Computed values

1. non-crystalline Ga-Zn oxide of metal composition Ga:Zn = 1:5, Zn atom (bonded to 4 O; 3.48 Å from the defect) (the higher in shift of 2 such) at an O vacancy with one H 2.8 Å away (charge -1; as H on metal; the missing O was bonded to 1 Ga and 2 Zn; the metals nearest to the vacant site are Zn at 1.5 Å, Ga at 1.6 Å, Zn at 1.9 Å, Zn at 3.2 Å and Zn at 3.5 Å): r2SCAN (remark: not checked against measurements; a learned potential made the glass; metals trap two of the electrons, and in HSE06 such forms are almost never as stable as charge +1; without the cell's charged background, about 0.2 eV higher per unit of positive charge; with the core hole its sign may differ) initial-state zinc 1s core-electron binding energy minus its mean value in the film without defects 0.00 eV, initial-state Zn 1s core-level binding energy shift relative to the same atom in the defect-free structure -0.18 eV
2. single F adatom on the W(100) surface: PBEsol (remark: the same calculation in r2SCAN+rVV10 missed its lab check on barriers) lowest hopping diffusion barrier 0.132 eV, hopping diffusion barrier E$_{hop}$ along the next-easiest direction after the easiest 0.266 eV
3. aqueous cleavage of the Si-O bond of Si(OH)-O at a corner of the cube Si8O12, whose other corners bear H (a cluster model of SiO2) by water (helped by H3PO4), 3 further explicit waters, etchant at 1 mol/L, associative path: ωB97M-V/SMD//B3LYP-D4 (remark: this method missed its lab check) gas-phase electronic component of the free-energy barrier at 25 °C -28.6 kJ mol⁻¹, continuum solvation contribution to the Gibbs energy of activation at 25 °C 64.1 kJ mol⁻¹, zero-point energy contribution to the Gibbs free energy of activation at 25 °C -1.5 kJ mol⁻¹, finite-temperature enthalpy correction to the Gibbs free energy barrier (without ZPVE) at 25 °C -2.2 kJ mol⁻¹, −TΔS contribution to ΔG‡ at 25 °C 64.3 kJ mol⁻¹
4. AgLaP2Se6 monolayer with the CuInP2S6 prototype structure, P down, relaxed from a polar starting geometry: HSE06 on r2SCAN+rVV10 geometries (remark: not checked against measurements; another form is lower than the polar one) vertical electric polarisation P_2D (upwards taken as positive) -1.83 pC/m, electrostatic potential step ΔV (upper minus lower vacuum) -0.207 V
5. pristine Rh(111), surface Rh atom (bonded to 9 Rh, and to Cl of the adsorbate; 0.1 Å above the adsorbate-free surface's top heavy atom; one of 7 alike) beside the adsorbed product of the step WCl4* → WCl3* + Cl* (earlier: WCl5 dissociates at its bond to Cl), coverage 1.01 per nm²: PBEsol ΔSCF on r2SCAN+rVV10 geometries (remark: its lab check passed, but had no case like this; the product may have lower forms) Rh 3d5/2 core-level binding energy (CLBE, Fermi-level reference, aligned to one measured peak) 306.91 eV, binding energy offset of the rhodium 3d5/2 photoemission peak from the substrate's own peak -0.31 eV
6. Mo$_3$Si in Pm-3n, migration of the Na interstitial: r2SCAN QTAIM charge of Na in the ground-state configuration 0.66 e, Na magnetic moment in the lowest-energy configuration 0 Bohr magnetons, ΔV$_{rel}$ (ground state) 20.1 Å³, closest Na-Mo contact in the lowest-energy structure 2.23 angstrom, closest Na-Si contact in the lowest-energy structure 2.41 angstrom
7. non-crystalline In-Ga oxide of metal composition In:Ga = 1:2, O atom (bonded to 1 In and 2 Ga; 2.58 Å from the defect) at interstitial H (charge -1; as H on metal; nearest metals In at 1.9 Å, In at 2.0 Å, Ga at 3.2 Å, Ga at 3.2 Å and In at 3.5 Å): r2SCAN (remark: such values missed their lab check; a learned potential made the glass; usually not the lowest form at this charge; includes a lasting rearrangement of the glass) C_Q (e²qQ/h) of ¹⁷O 4.84 MHz, η (EFG) 0.54
8. non-crystalline In-Zn oxide of metal composition In:Zn = 1:5, In atom (bonded to 5 O; 3.17 Å from the defect) at interstitial H (charge -1; as a hydroxyl; nearest metals Zn at 2.4 Å, Zn at 2.5 Å, Zn at 2.7 Å, Zn at 2.8 Å and In at 2.8 Å): r2SCAN (remark: not checked against measurements; a learned potential made the glass; it may ionize in a larger cell; metals trap two of the electrons, and in HSE06 such forms are almost never as stable as charge +1; includes a lasting rearrangement of the glass; without the cell's charged background, about 0.2 eV higher per unit of positive charge; with the core hole its sign may differ) initial-state indium 1s core-electron binding energy minus its mean value in the film without defects 0.04 eV, initial-state In 1s core-level binding energy shift relative to the same atom in the defect-free structure 0.12 eV
9. alpha-quartz GeO$_2$, F$_{O}$-Y$_{Ge}$ complex, in its lowest form at each charge: DD-r2SCAN (remark: not checked against measurements) min eig(P$_{ij}$), elastic dipole tensor, q = -2, E$_F$ − E$_{VBM}$ = 0 (positive for expansion) 2.4 eV, middle eigenvalue of the elastic dipole tensor, charge state -2, E$_F$ at the valence band maximum (positive for lattice expansion) 2.8 eV, P$_{max}$(q = -2, E$_F$ = E$_{VBM}$), largest eigenvalue of the elastic dipole tensor (positive = expansion) 11.4 eV
10. gaseous MnH(CO)5, name: pentacarbonylhydridomanganese: binary-encounter-Bethe (BEB) theory on G0W0 levels//ωB97X-D3(BJ) (remark: not checked against measurements) peak value of the total electron ionisation cross-section Q$_{ion}$ 19.0 Å², electron energy at the ionization cross section maximum 96 eV
11. Ni in Fm-3m, I migration by the interstitial mechanism, ferromagnetic, at rest I takes a site of Ni and pushes that atom out: PBEsol + harmonic transition-state theory on rescaled RPBE geometries and vibrations (remark: not checked against measurements; the lowest interstitial has a host atom off its site, which may take a high barrier to reach; in the undisturbed crystal it would dissolve less, bind to vacancies more strongly and perhaps move faster; the small cell strains the interstitial, raising its energy; the small cell strains the saddle, raising its energy; most of the impurity would be trapped at vacancies, so a measured diffusivity would be lower) log10 of the diffusion coefficient in m²/s at 100 °C -20.0, log10 of the diffusion coefficient in m²/s at 400 °C -14.6, log10 of the diffusion coefficient in m²/s at 800 °C -12.1, apparent activation energy of the diffusion coefficient at 400 °C 0.89 eV, log₁₀ of the diffusivity prefactor in m²/s at 400 °C -7.9
12. bixbyite In$_2$O$_3$ in Ia-3, C$_{O}$-H$_{i}$ complex, net spin 1 μB at charge 0 and 0 μB at charge -1: r2SCAN (remark: one charge is never the lowest (negative U); the carrier changes its orbital on the way; the host also self-traps holes; such barriers missed their lab check, and real ones can be far lower) Marcus barrier height for hole trapping at the defect with charge -1 0.23 eV